DFT results

Calculations on an O atom (bonded to 2 Ga; 3.76 Å from the defect) at interstitial H (charge +1; as a hydroxyl; nearest metals In at 2.6 Å, In at 2.7 Å, Zn at 2.8 Å, Zn at 3.0 Å and In at 3.1 Å) in InGaZnO4 in a low-density amorphous state at 5.53 g/cm³ with LAK on r2SCAN geometries (remark: such values missed their lab check; a learned potential made the glass) yield a ¹⁷O QCC (C_Q) of 4.54 MHz.